DFT results

Fe$_{2}$PCl, 2D slab, -0.5% uniaxial strain along the shortest lattice vector; PBEsol; calculated energy band gap 0.00 eV
LiCS2 (P21/c); SevenNet-0 (machine-learned potential); V/N 17.4 Å^3/atom
B2 CoGa (Pm-3m), -3.6% [110] uniaxial strain, lateral dimensions fixed; PET-OMAD-S (machine-learned potential); ΔE vs. the undeformed cell 15.21 meV atom⁻¹; stress along the uniaxial loading direction (positive for tension) -12.42 GPa
In$_{5}$AlN$_{3}$As$_{3}$ (Cm), +2.25% axial strain in the [010] direction; SevenNet-0 (machine-learned potential); ΔE vs. the undeformed cell 1.251 meV atom⁻¹; stress along the uniaxial loading direction (positive for tension) 0.789 GPa
Ti$_{3}$VO$_{8}$ (C2/m), +3% axial strain in the [010] direction; r2SCAN; calculated energy band gap 0.22 eV
Ta$_{4}$OSe$_{7}$ (P3m1); PBE+D3(BJ); density 8.985 g/cc; mean NN distance 2.516 Å; a 3.362 Å; unit-cell edge length c 24.41 Å; average distance from the O site to its 3 nearest neighbors 2.161 Å
bismuth(III) sulfide, 2D slab, under an in-plane biaxial strain of -1%; PET-MAD-S 1.6 (machine-learned potential); ΔE vs. the undeformed cell 1.473 meV atom⁻¹; mean in-plane 2D stress (positive = tensile) -0.845 N/m
ordered In$_{0.25}$Ga$_{0.75}$P (P-4m2); GFN1-xTB (tight binding); V/N 23.2 Å^3/atom
Ag$_{6}$AsPO$_{8}$ (P23), 8 GPa; PBE+D3; calculated energy band gap 0.00 eV
SrCaGa$_{2}$H$_{2}$F$_{8}$ (I4/mmm), ε$_{biax}$ = +2% in the (100) plane; PBEsol (remark: doubtful); ΔE vs. the undeformed cell 4.006 meV atom⁻¹
NbW3S7Se (Pm); PBE+D3(BJ); V/N 17.9 Å^3/atom
TiAg (Pm-3m); PBE; B$_{0}$ 110 GPa
NiRu$_{3}$Al$_{3}$ (Cm), with the lattice vectors of NiCu$_{3}$Al$_{3}$; LDA; near-Fermi-level density of states (DOS, window half-width ≈ 0.2 eV) 0.683 states/eV per atom
PtNi3GeSi3 (Pm), +1.5% uniaxial strain along [001]; PBE; calculated energy band gap 0.00 eV
NaCl-type indium monotelluride, ε$_{biax}$ = +1% in the (001) plane; SevenNet-0 (machine-learned potential) (remark: without LO-TO splitting); highest phonon wavenumber at q = 0 (without LO–TO splitting) 57 1/cm
ordered Sn$_{0.5}$Si$_{0.5}$O$_{2}$ (C222$_{1}$); r2SCAN; B$_{0}$ 11 GPa